DFT results

Calculations on a two-dimensional crystal of Ge$_{4}$TeSe$_{3}$ with revPBE (remark: doubtful: it includes the strain energy of another functional's geometry) yield an energy of mixing from GeTe and GeSe as such sheets of 4.165 meV/atom. With PET-OMAD-S (machine-learned potential), we obtain for a two-dimensional crystal of Ge$_{8}$Te$_{5}$Se$_{3}$ an energy of mixing from GeTe and GeSe as such sheets of 4.573 meV/atom.